Q: What does r2SCAN give for Y2NbNi9 in P4/mmm?
A: The σ_abs/V for a small spherical nanoparticle in water at λ = 400–700 nm is 8.8 μm²/μm³ and the σ_abs/V for a small spherical nanoparticle in water at λ = 700–1350 nm is 2.1 μm²/μm³.

Task: estimate the r2SCAN result for ordered Rb₀.₅Na₀.₅BH₄ in P3m1.
Answer: average electron effective mass 0.79 m_0